DFT results

r2SCAN run on CoHf4P in #124 finished: total magnetic moment per atom = 0.00 μ_B/atom
r2SCAN+U run on Ni3Li2O6 in #2 finished: formation energy = -1.30 eV per atom
r2SCAN run on HgLiNaO2 in #129 finished: V/N = 14.6 Å3/atom
r2SCAN run on Cr3RbS5 in #12 finished: theoretical density = 3.79 g/cm3, energy above the convex hull of competing phases = -15 meV/atom, cohesive energy per atom = 4.07 eV per atom
HSE06 run on Cd4CsAs3 in #166 finished: computed direct gap Eg^dir = 0.08 eV, theoretical density = 5.88 g/cm3, energy above the convex hull of competing phases = 8 meV/atom
r2SCAN run on CsRhBr3 in Pm-3m finished: theoretical density = 5.43 g/cm3, energy above the convex hull of competing phases = 128 meV/atom, cohesive energy per atom = 3.02 eV per atom, total density of states (TDOS) at EF = 0.16 per eV per atom
r2SCAN run on FeCoO3 in #161 finished: theoretical density = 5.88 g/cm3, energy above the convex hull of competing phases = 53 meV/atom, cohesive energy per atom = 5.04 eV per atom
r2SCAN run on Hg2Na2O3 in #44 finished: total magnetic moment per atom = 0.00 μ_B/atom
r2SCAN run on C14 Re2Gd finished: computed energy gap = 0.00 eV
r2SCAN+U run on Fe2KF6 in #44 finished: theoretical density = 3.43 g/cm3, energy above the convex hull of competing phases = 13 meV/atom
DD-r2SCANH with spin-orbit coupling run on RbKBr2 in R-3m finished: computed energy gap = 7.43 eV
PBEsol run on CoFeY in #74 finished: largest atomic magnetic moment = 2.10 μ_B, net magnetization = 0.71 T, Fermi-level spin polarization magnitude = 47 %, energetic preference for ferromagnetism over the lowest-lying alternative ordering = 31 meV per magnetic atom